Calculated properties

Formula & System & Theory & Remark & E$_{FS}$ relative to neutral DB + HF(g) [eV] \\
\hline
As dangling-bond defect (Ga2In back-bonded) in the near-interface region of the Al$_2$O$_3$/In$_{0.5}$Ga$_{0.5}$As(110) stack & 1.0 Å into the In0.5Ga0.5As from interface 1, the upper (110) face of In0.5Ga0.5As against Al2O3, total charge 0, reaction: among the atoms of As• + HF, a step that breaks As-H and forms As-H & RPBE & one path at one site in one model; not checked against measurements & -0.80 \\